Calculated properties

r²SCAN+D3(BJ) run on Sn5S6Se4 [C2/m] (remark: doubtful: the k-points may have missed a band edge, or a crossing of bands) finished: electron effective mass m* = 0.39 mₑ
DFT (PBEsol) run on NiAs-type aluminium arsenide [P63/mmc], S_As, doped with 5.56% sulfur (remark: doubtful) finished: density of electronic states g(E) within roughly 0.4 eV on either side of the Fermi level = 0.170 states/eV per atom
SevenNet-0 (machine-learned potential) run on YZr3C2S2 [P3m1], Si_C (next to 6 Zr), sublattice concentration 1/8 finished: substitutional energy = 1.2 eV
MVS run on (010)-oriented Cu2InSeS2 surface [Cc], 17.4-Å-thick slab finished: calculated band-gap energy = 0.0 eV
HSE06 hybrid DFT run on Ti4MoAl3 [P4/mmm], Ge_Al (site 2 of 3), sublattice concentration 1/12 finished: density of electronic states g(E) within roughly 0.4 eV on either side of the Fermi level = 0.538 states/eV per atom
HSE06 hybrid DFT run on Pd3Cu3Au2 [Cmmm] finished: density of electronic states g(E) within roughly 0.4 eV on either side of the Fermi level = 0.273 states/eV per atom
HSE06 hybrid DFT run on sodium aluminum tetrafluoride (NaAlF4) [Cmcm], (110) slab, 7.1-Å-thick slab finished: calculated band-gap energy = 8.5 eV
HSE06 hybrid DFT run on Y5Sc3As2P6 [R-3m] finished: formation energy = -1.8 eV per atom
HSE06 hybrid DFT run on Mg4CdHgZn2Se8 [Pm] finished: calculated band-gap energy = 1.9 eV
r2SCAN meta-GGA run on (10-11)-oriented alpha-quartz germanium oxide surface, 13.8-Å-thick slab finished: surface energy σ = 1.5 J/m2
PET-OMAD-S+D3(BJ) (machine-learned potential) run on InAlSe3 [R3m] finished: lowest optical phonon frequency at Γ (imaginary shown as negative) = 43.12 cm-1
DFT-LDA run on tetragonal Pt3Al [P4/mbm], Na_Pt (site 3 of 3), doped with 4.17% sodium finished: density of electronic states g(E) within roughly 0.4 eV on either side of the Fermi level = 0.497 states/eV per atom